Computed values

Task: estimate the rVV10 result for 1T-TaSe2 [P-3m1] (-0.8% uniaxial strain along [11-20]).
Answer: lowest optical phonon at the zone centre (negative if imaginary) 138.8 cm⁻¹

Q: What does HSE06 give for Zn₂OS [I-42d, no. 122] ((100) biaxial strain, ε = -2.4%)?
A: The calculated smallest direct gap is 2.576 eV.

Task: estimate the r2SCAN result for Al2SbAs [P4/mmm] (+1.2% uniaxial strain along [110]) (remark: without LO-TO splitting).
Answer: top optical phonon 279 cm⁻¹

Task: estimate the PBEsol result for YIn2AlN4 [Cmmm].
Answer: shear modulus (Hill average) 102.7 GPa, Young's modulus (Hill average) 260.6 GPa, Poisson's ratio (Hill average) 0.269, longitudinal speed of sound in a polycrystal 6.817 km/s and transverse speed of sound in a polycrystal 3.830 km/s